Computed values

NbP2S8 [P-4n2], (001)-oriented surface, S termination above 2 S, P and S, from the bulk band edges by HSE06 hybrid DFT => E_vac − E_CBM 3.71 eV
Tl2AlF5 [Cmcm], (110)-oriented surface, half a plane of Tl termination above 2 F, from the bulk band edges by HSE06 hybrid DFT => E_vac − E_CBM 1.81 eV
glycine silver nitrate [P2_1/c], (100)-oriented surface, H (out of CH2) termination above H, H, C, N, O, CH (out of CH2) and H, from the bulk band edges by HSE06 hybrid DFT => E_vac − E_CBM 1.41 eV
Rb3Ti2Cl9 [Cmc2_1], (021)-oriented surface, Rb2Cl6 termination above Ti, from the bulk band edges by r2SCAN+U+rVV10 => E_vac − E_CBM 3.70 eV
ZrSeS2 [P2_1/m], (101)-oriented surface, S termination above Se, from the bulk band edges by HSE06 hybrid DFT => E_vac − E_CBM 4.40 eV
NaNdO2 [I4_1/amd], (100)-oriented surface, NaNdO2 termination above NaNdO2, from the bulk band edges by r2SCAN meta-GGA (remark: 4f levels left out) => E_vac − E_CBM 0.48 eV
In6MoO12 [R-3], (0001)-oriented surface, 3 O termination above 3 O and 3 In, from the bulk band edges by r2SCAN meta-GGA => E_vac − E_CBM 4.54 eV
Mg2Ti3O8 [C2/m], (31-1)-oriented surface, O termination above O and TiO, from the bulk band edges by HSE06 hybrid DFT => E_vac − E_CBM 3.90 eV
Sr3Al2As4 [C2/c], (110) surface, ending in AlAs over Sr, from the bulk band edges by HSE06 hybrid DFT => E_vac − E_CBM 2.14 eV
BaSi7N10 [Pc], (010) surface, ending in N over Ba, 2 Si and 2 N, from the bulk band edges by HSE06 hybrid DFT => E_vac − E_CBM 0.23 eV
SnVO(PO4) [P-1], (010)-oriented surface, half a plane of O termination above V, from the bulk band edges by r2SCAN+U => E_vac − E_CBM 4.32 eV
Zr2Ni2InSb [I-42d], (001) surface, ending in half a plane of Ni over Zr2InSb, from the bulk band edges by HSE06 hybrid DFT => E_vac − E_CBM 3.85 eV
KBiP2S6 [P2_1], (100)-oriented surface, S termination above S, from the bulk band edges by r2SCAN meta-GGA => E_vac − E_CBM 3.77 eV
Ge3Si [P-4m2], (101)-oriented surface, half a plane of Ge termination above GeSi, from the bulk band edges by r2SCAN meta-GGA => E_vac − E_CBM 4.27 eV
Cu2Al2TeS3 [C2], (001) surface, ending in Cu over Te, from the bulk band edges by HSE06 hybrid DFT => E_vac − E_CBM 3.42 eV
C8H9CoNO6 [P-1], (010)-oriented surface, H termination above H, O and H, from the bulk band edges by r2SCAN+rVV10 => E_vac − E_CBM 2.87 eV